missing O atom near the interface of amorphous La<sub>2</sub>O<sub>3</sub> with amorphous SiO<sub>2</sub>, mixed La/Si coordination (1 La, 2 Si), 1.5 Å inside a-SiO<sub>2</sub> from interface 2
functional: TASK
remark: one site in one model; shallow levels aren't counted; includes a wider rearrangement of the stack
stable charge state at the VBM of amorphous La<sub>2</sub>O<sub>3</sub>: 2 e
defect charge state with the Fermi level at the conduction band edge of amorphous La<sub>2</sub>O<sub>3</sub>: 0.00 e